Computed values

Hg2Pb4S3Se2Te (C2) was studied in DFT (PBEsol), where its formation energy equals -0.27 eV/atom.